DFT results

According to DFT (r2SCAN), HgPbS₂ (P3m1) has a hole mass (harmonic mean over directions) of 0.343 m_e.
At the DFT-LDA level, Br₃ClH₃I₂Li₃ (Cm) (remark: doubtful) shows a hole mass (harmonic mean over directions) of 1.944 m_e.
According to DFT (r2SCAN), Cd₂MgS₂Te (Imm2) (remark: doubtful) has a hole mass (harmonic mean over directions) of 0.597 m_e.
At the DFT (PBEsol) level, Cs2AuAlH6 (Cm) shows a hole mass (harmonic mean over directions) of 1.063 m_e, a shear modulus (Hill average) of 4.50 GPa, a Young's modulus (Hill average) of 11.70 GPa, a Poisson's ratio (Hill average) of 0.299 and a longitudinal speed of sound in a polycrystal of 1.930 km/s.
According to DFT (r2SCAN), BaCaSb₂Zn (Cmc2₁) has a hole mass (harmonic mean over directions) of 0.322 m_e.
At the rSCAN level, CsLiO₂Zn (I4̄m2) (remark: doubtful) shows a hole mass (harmonic mean over directions) of 2.618 m_e.
According to DFT (PBEsol), Ag₂PRbS₄ (I4̄2m) has a hole mass (harmonic mean over directions) of 0.588 m_e, a shear modulus (Hill average) of 14.30 GPa, a Young's modulus (Hill average) of 38.83 GPa, an elastic constant C11 of 75.88 GPa and an elastic constant C12 of 57.55 GPa.
According to DFT (r2SCAN), IrNaS₂ (R3̄m) has a hole mass (harmonic mean over directions) of 0.936 m_e.